r²SCAN+D3(BJ)-ATM gives BaBiPO$_6$ (P312, trigonal) (remark: without LO-TO splitting) a highest optical phonon frequency at Γ of 717 cm⁻¹.
PBEsol predicts that SrAg2SiTe4 (I222) (remark: without LO-TO splitting) has a highest optical phonon frequency at Γ of 345 cm⁻¹.
HSEsol gives Pb$_4$S$_3$Te (C2/m, monoclinic) a mean atomic volume of 27 Å³ per atom.
PBEsol predicts that LaRh$_2$ZnIn$_2$ (Cccm, orthorhombic) has a bulk modulus B of 112 GPa.
HLE17 predicts that Cu$_2$TiBr$_6$ (R-3, rhombohedral) (remark: doubtful) has a harmonic average of the effective mass of holes over crystal directions of 1.223 m_0.
r2SCAN predicts that ScNbAs (P4/nmm, tetragonal) has a mean atomic volume of 18 Å³ per atom.
r2SCAN predicts that LaScOTe$_2$ (P4/nmm, tetragonal) has a Debye temperature Θ$_D$ from the average sound velocity of 244.8 K.
PBEsol predicts that LuTaSe4 (P2/c) has a harmonic average of the effective mass of holes over crystal directions of 0.256 m_0, a G$_H$ of 18.40 GPa, an E$_{Hill}$ of 50.68 GPa, a Poisson's ratio ν$_H$ in the Hill approximation of 0.377 and a polycrystalline longitudinal sound velocity of 3.443 km s⁻¹.
vdW-DF-cx predicts that SiGeC3 (Cm) (remark: doubtful: it includes the strain energy of another functional's geometry) has a formation energy from the elements of 0.7 eV atom⁻¹.
PET-MAD-S 1.6 (machine-learned potential) predicts that NaRhSSe (R3m) (remark: without LO-TO splitting) has a highest optical phonon frequency at Γ of 305 cm⁻¹.
PBEsol gives TiNbV$_4$ (F-43m, cubic) a bulk modulus B of 179 GPa.
mBEEF gives Hf$_2$Zr$_2$O (P-3m1, trigonal) a mean atomic volume of 18 Å³ per atom.